Calculated properties

amorphous Zr48Al31Hf21 oxynitride with 29% N
functional: r²SCAN+rVV10
remark: a learned potential made the glass; this method failed its lab check; its conductivities tend to be low
harmonic (Allen-Feldman) thermal conductivity at 100 K: 0.426 W/mK
harmonic (Allen-Feldman) thermal conductivity at 150 K: 0.618 W/mK
harmonic (Allen-Feldman) thermal conductivity at 200 K: 0.765 W/mK
harmonic (Allen-Feldman) thermal conductivity at 250 K: 0.872 W/mK
harmonic (Allen-Feldman) thermal conductivity at 400 K: 1.05 W/mK
harmonic (Allen-Feldman) thermal conductivity at 500 K: 1.10 W/mK